{"formula": "a Si dangling bond (backed by two Si and one O) near the interface of HfO2/SiO2 on Si(001)", "case": "0.6 Å into the Si from interface 1, the upper (001) face of Si against SiO2, total charge 0, reaction: Si• + HF → Si-F + H", "xc": "HISS", "remark": "one path at one site in one model; not checked against measurements", "energy of the separated products relative to the separated reactants [eV]": -0.14}
{"formula": "Ga dangling bond with two As and one O back-bond near the Al2O3/Ga-terminated GaAs(001) interface", "case": "0.5 Å into the GaAs from interface 2, the lower cation-terminated (001) face of GaAs against Al2O3, total charge 0, reaction: Ga• + HCl → Ga-Cl + H", "xc": "RPBE", "remark": "one path at one site in one model; an end point may not be fully relaxed; may include a change elsewhere in the stack; not checked against measurements", "energy of the separated products relative to the separated reactants [eV]": 1.61}
{"formula": "near-interface trivalent silicon (two Si back bonds, one O back bond), Al2O3 on Si(001)", "case": "0.6 Å into the Si from interface 1, the upper (001) face of Si against Al2O3, total charge 0, reaction: Si• + H2 → Si-H + H", "xc": "r2SCAN", "remark": "one path at one site in one model; may include a change elsewhere in the stack; the same calculation in HSE06 missed its lab check", "energy of the separated products relative to the separated reactants [eV]": 1.24}
{"formula": "Si3≡C• dangling bond near the Al2O3/4H-SiC(0001) interface", "case": "0.9 Å into the 4H-SiC from interface 2, the C face, (000-1), of 4H-SiC against Al2O3, total charge 0, reaction: C• + H2 → C-H + H", "xc": "HSE06", "remark": "one path at one site in one model; this method missed its lab check", "energy of the separated products relative to the separated reactants [eV]": 0.26}
{"formula": "Si2=N• dangling bond near the Si3N4/polar GaN interfaces", "case": "3.3 Å into the amorphous Si3N4 from interface 2, the N face, (000-1), of GaN against Si3N4, total charge 0, reaction: N• + H2 → N-H + H", "xc": "r2SCAN+rVV10", "remark": "one path at one site in one model; not checked against measurements", "energy of the separated products relative to the separated reactants [eV]": 0.37}